Simulation summary

Crystal; Symmetry; Theory; Remark; Result
WZ indium(III) phosphide; -; r2SCAN+rVV10 and r2SCAN; signs depend on the cell's orientation; "piezoelectric strain coefficient (d15) -2.5 pC/N; piezoelectric strain coefficient (d31) -0.8 pC/N; piezoelectric strain coefficient (d33) 1.0 pC/N"
vuagnatite (CaAlSiO5H); -; DFT (r2SCAN); signs depend on the cell's orientation; "piezoelectric strain coefficient (d14) 2.6 pC/N; piezoelectric strain coefficient (d25) 0.0 pC/N; piezoelectric strain coefficient (d36) 0.7 pC/N"
NaGaO2; Pna21; DFT (r2SCAN); signs depend on the cell's orientation; "piezoelectric strain coefficient (d15) -12.6 pC/N; piezoelectric strain coefficient (d24) -6.4 pC/N; piezoelectric strain coefficient (d31) 2.3 pC/N; piezoelectric strain coefficient (d32) -13.9 pC/N; piezoelectric strain coefficient (d33) 16.4 pC/N"
La2YB10O19; C2; DFT (PBEsol); signs depend on the cell's orientation; "piezoelectric strain coefficient (d34) 4.2 pC/N; piezoelectric strain coefficient (d36) -0.2 pC/N"
Sr3BaSb2O; I4mm, #107; r2SCAN+rVV10 and r2SCAN; signs depend on the cell's orientation; "piezoelectric strain coefficient (d15) 5.2 pC/N; piezoelectric strain coefficient (d31) 5.1 pC/N; piezoelectric strain coefficient (d33) -19.2 pC/N"
TaCu3TeSe2S; Cm, #8; DFT (r2SCAN); signs depend on the cell's orientation; "piezoelectric strain coefficient (d11) 1.1 pC/N; piezoelectric strain coefficient (d12) -0.1 pC/N; piezoelectric strain coefficient (d13) 0.8 pC/N; piezoelectric strain coefficient (d15) -4.8 pC/N; piezoelectric strain coefficient (d24) 4.6 pC/N; piezoelectric strain coefficient (d26) -1.0 pC/N"
half-Heusler PtTiGe; -; DFT (r2SCAN); signs depend on the cell's orientation; piezoelectric strain coefficient (d14) 0.0 pC/N
CeZrF7; P21; r2SCAN+U and HSE06; signs depend on the cell's orientation; "piezoelectric strain coefficient (d14) -1.2 pC/N; piezoelectric strain coefficient (d16) 2.2 pC/N; piezoelectric strain coefficient (d21) -3.7 pC/N; piezoelectric strain coefficient (d22) 7.5 pC/N; piezoelectric strain coefficient (d23) 0.3 pC/N; piezoelectric strain coefficient (d25) -1.9 pC/N"